DFT results

At the DFT (PBEsol) level, Hf$_{0.5}$Zr$_{0.5}$O$_2$ (polar orthorhombic Pca2₁) doped with La on 6.25% of the cation sublattice and charge-balanced by vacancies on 1.56% of O sites ((111) thin film, in-plane biaxial strain +2%, one Hf$_{15}$Zr$_{15}$La$_2$O$_{63}$ quasirandom supercell, homogeneous ferroelectric switching along the polar/spacer layer-exchange path) (remark: the same calculation in r2SCAN+rVV10 missed its lab check; real films switch at far lower fields) shows an intrinsic coercive field from the maximum slope of the switching path, forward of 6.9 MV/cm and a backward intrinsic coercive field (maximum-slope estimate from the switching path) of 4.4 MV/cm.